Computed values

At the HSE06-D3(BJ)//r²SCAN+rVV10 level, the etch reaction PdCl2(s) + 2 N2H4(g) → PdCl2(N2H4)2(g) of PdCl2 (bulk) [Pnnm] (remark: only r2SCAN+rVV10 has a lab check's verdict) shows an overall reaction energy, normalized per atom removed of -0.94 eV.

According to r²SCAN, Be on the Ga site (BeGa) in GaSb (gallium antimonide) (in the q = -1 charge state) has an average Bader charge of 4 Sb atoms 2.5 Å from the defect center of -0.60 e and an average Bader charge of 12 Ga atoms 4.3 Å from the defect center of 0.31 e.

According to one-shot HSE06 on r²SCAN+rVV10 orbitals and geometries, a freestanding (-111)-oriented monoclinic ZrO2 (P21/c) thin film with a thickness of 6 cation layers (with 2 H2O taken up on each face, doped with 1 Ge for Zr per 44 Å² cell, dopants in the outermost cation layer) (remark: the same calculation in r2SCAN+rVV10 missed its lab check) has a Ge dopant segregation energy referenced to the mid-film position, negative for favorable segregation of -0.676 eV per Ge.

According to RPBE on rescaled r²SCAN geometries, the bound H–vacancy pair, with the vacancy on the N site, in TaTiN2 [I4_1/amd] (V_N-trapped H, 3 Ti/3 Ta coordination, V_N formation counted, referenced to H2(g) and pure N) (remark: not checked against measurements; the real crystal is probably full of vacancies, unlike this ideal one) has a solution energy without ZPE correction of 1.40 eV and an E_sol incl. r2SCAN ZPE of 1.45 eV.